First-principles data

crystal; symmetry; method; result
Zr6OS; R-3; DFT-r2SCAN; "interband ε2 (0.5 eV) 40; interband ε2 (0.75 eV) 37; interband ε2 (1 eV) 36; interband ε2 (1.25 eV) 33; interband ε2 (1.5 eV) 26; interband ε2 (2 eV) 23"
Dy6FeTe2; P-62m; r2SCAN+rVV10; "interband ε2 (0.5 eV) 71; interband ε2 (0.75 eV) 42; interband ε2 (1 eV) 32; interband ε2 (1.25 eV) 24; interband ε2 (1.5 eV) 22; interband ε2 (2 eV) 15"
MnNiCuZn; F-43m; DFT-r2SCAN; "interband ε2 (3 eV) 9.9; interband ε2 (5 eV) 5.6"
SrMg2PtGe; I4mm; DFT-r2SCAN; "interband ε2 (3 eV) 11; interband ε2 (5 eV) 4.5"
Cu3Au12Al; P4/mmm; DFT-r2SCAN; "interband ε2 (0.5 eV) 116; interband ε2 (0.75 eV) 44; interband ε2 (1 eV) 19; interband ε2 (1.25 eV) 10; interband ε2 (1.5 eV) 5.9; interband ε2 (2 eV) 4.4"
Ni7AlGe2; I4/mmm; DFT-r2SCAN; "interband ε2 (3 eV) 9.7; interband ε2 (5 eV) 6.5"
CuAg2Zn3; C2/m; DFT-r2SCAN; "interband ε2 (3 eV) 10; interband ε2 (5 eV) 3.2"
Sr5Al4; C2/m; DFT-r2SCAN; "interband ε2 (3 eV) 7.3; interband ε2 (5 eV) 3.7"
CrZn6; Fm-3m; DFT-r2SCAN; "interband ε2 (0.5 eV) 48; interband ε2 (0.75 eV) 32; interband ε2 (1 eV) 36; interband ε2 (1.25 eV) 43; interband ε2 (1.5 eV) 42; interband ε2 (2 eV) 31"
Sc4Ni2RuGa; R-3m; DFT-r2SCAN; "interband ε2 (0.5 eV) 96; interband ε2 (0.75 eV) 52; interband ε2 (1 eV) 24; interband ε2 (1.25 eV) 15; interband ε2 (1.5 eV) 9.4; interband ε2 (2 eV) 11"
Mo2IrB2; Pnnm; DFT-r2SCAN; "interband ε2 (0.5 eV) 139; interband ε2 (0.75 eV) 78; interband ε2 (1 eV) 60; interband ε2 (1.25 eV) 50; interband ε2 (1.5 eV) 43; interband ε2 (2 eV) 30"
Mg2In8Ga; P4/mmm; DFT-r2SCAN; "interband ε2 (0.5 eV) 159; interband ε2 (0.75 eV) 117; interband ε2 (1 eV) 81; interband ε2 (1.25 eV) 54; interband ε2 (1.5 eV) 39; interband ε2 (2 eV) 18"
Ba2CdAl7; P-4m2; DFT-r2SCAN; "interband ε2 (0.5 eV) 45; interband ε2 (0.75 eV) 41; interband ε2 (1 eV) 27; interband ε2 (1.25 eV) 19; interband ε2 (1.5 eV) 21; interband ε2 (2 eV) 33"
Zr2Au3Zn3; R3m; DFT-r2SCAN; "interband ε2 (0.5 eV) 48; interband ε2 (0.75 eV) 33; interband ε2 (1 eV) 30; interband ε2 (1.25 eV) 31; interband ε2 (1.5 eV) 27; interband ε2 (2 eV) 17"
ErNi2B2; C2/c; DFT-r2SCAN; "interband ε2 (3 eV) 11; interband ε2 (5 eV) 6.2"
Mg4Rh3Pd; I4/mmm; DFT-r2SCAN; "interband ε2 (0.5 eV) 38; interband ε2 (0.75 eV) 25; interband ε2 (1 eV) 17; interband ε2 (1.25 eV) 15; interband ε2 (1.5 eV) 17; interband ε2 (2 eV) 15"